First-principles data

gaseous bis(bis(trimethylsilyl)amido)germanium (Ge(hmds)2), Ge atom (bonded to 2 N), isolated molecule
functional: RPBE ΔSCF on r2SCAN+rVV10 geometries
remark: a 3p hole stands in for the 3d one
core-level Ge 3d5/2 binding energy (from the vacuum level, calibrated to one measured line): 35.52 eV
core-level Ge 3d5/2 binding-energy shift (relative to Ge bonded to 4 H in gaseous GeH4): -1.33 eV

gaseous Cu(CNMe)⁺, singlet, cation of: (methyl isocyanide)copper
functional: ωB97X-D3(BJ)
zero-point energy: 1.301 eV
lowest harmonic wavenumber: 145 cm-1
highest harmonic wavenumber: 3199 cm-1

monoclinic (P21/c) HfO2 with V on 3.12% of the cation sites and N on 1.56% of the anion sites, stress-free, one quasi-random Hf31VO63N cell
functional: r2SCAN+rVV10
mean Bader charge of V: 2.17 e
mean Bader charge of Hf: 2.72 e
mean Bader charge of O: -1.36 e
mean Bader charge of N: -1.14 e

V_O defect in amorphous In-Zn oxide, In/Zn = 1/3
functional: DFT-r2SCAN
remark: a learned potential made the glass; not checked against measurements
standard deviation over samples of the long-range migration barrier from the deepest site (charge +2): 0.24 eV